Simulation summary

| Compound | Space group | Theory | Remark | Result | experiment |
|---|---|---|---|---|---|
| cubic HfPt₇ | Fm-3m, No. 225 | MACE-MPA-0 (machine-learned potential) | - | Hill-averaged shear modulus GH 69.42 GPa; Young's modulus (Voigt–Reuss–Hill average) 190.0 GPa; second-order elastic constant C11 301.6 GPa; second-order elastic constant C12 211.1 GPa; second-order elastic constant C44 92.48 GPa; νH 0.369 | - |
| orthorhombic Sc₃AsS₂ | Immm, No. 71 | r2SCAN meta-GGA | - | min. optical phonon freq. at Γ (imag. as negative) 128.1 cm⁻¹ | - |
| rhombohedral Ti₃Cr₂ | R-3m, No. 166 | SevenNet-0 (machine-learned potential) | doubtful: it relaxed to a cell whose proportions differ from the given one's by over 8% | volume 14.5 A^3/atom | - |
| tetragonal AgAlSnS₄ | I-4, No. 82 | DFT-LDA | without LO-TO splitting | highest optical phonon frequency at Γ 445 cm⁻¹ | - |
| tetragonal InAl₂P₂Sb | I-4m2, No. 119 | DFT (PBEsol) | - | second-order elastic constant C13 51.41 GPa; second-order elastic constant C33 98.44 GPa; second-order elastic constant C44 44.64 GPa; νH 0.279; estimated Vickers hardness (empirical correlation) 5.256 GPa; polycrystalline P-wave velocity 5.376 km s⁻¹ | - |
| wurtzite BeSe | P6₃mc, No. 186 | GW (G₀W₀@r2SCAN) | - | calculated direct band gap 5.524 eV | BeSe (zincblende, F-43m): smallest direct gap 5.5 eV (direct gap at zone centre) |
| Nb2SnSSe5 | P3m1 | GAM | doubtful: it includes the strain energy of another functional's geometry | ΔHf -0.23 eV/atom | - |
| tetragonal GeSe₂ | P4₁2₁2, No. 92 | r2SCAN meta-GGA | - | min. optical phonon freq. at Γ (imag. as negative) 32.54 cm⁻¹; ⟨ε∞⟩ 7.120; polarization-averaged long-wavelength refractive index 2.668 | GeSe2 (phase not stated): refractive index 2.65 (at 589 nm, least principal value) |